Calculated properties

Na2SrIn2O5 [Cm]
functional: HSE06
average volume per atom: 13.2 Å³/atom